According to r²SCAN, In₂Al₅P₃As₄ (R3m) (at 1 GPa) has a volume of 23.0 Å³/atom.
At the PBEsol level, YP5 (P21/m) (+2% uniaxial strain along [100]) shows an energy relative to the unstrained cell of 2.009 meV/atom and a uniaxial stress, positive in tension of 1.708 GPa.